Simulation summary

## (0001) face of SiC (4H polytype) in which every outermost silicon atom carries one hydrogen atom, surface Si atom (bonded to 3 C, and to O of the adsorbate; level with the adsorbate-free surface's top heavy atom) beside reacted N2O (split into N2 (with no bond to the surface) and OH (with H from the slab, on Si)), coverage 1.02 per nm²
HSE06 ΔSCF on r²SCAN+rVV10 geometries results
remark: other products may be lower
Si 2p3/2 BE (vs. E_vac of the adsorbate-free surface, one-point calibration to experiment): 106.00 eV
XPS chemical shift of Si 2p3/2 from the substrate component: 0.36 eV

## O vacancy near the a-Al₂O₃/c-In₂O₃(001) (bixbyite) interface, 5.2 Å into the amorphous Al2O3 from interface 1
HSE06 results
remark: one site in one model; shallow levels aren't counted; the defect moves or rebonds away from this site; a nearby site is lower; a lower state of another sort isn't counted; a lower structure may be missing
net charge of the most stable defect state at EF − EV = 0 in bixbyite In₂O₃: 2 e
most stable charge state for EF at the bixbyite In₂O₃ CBM: 1 e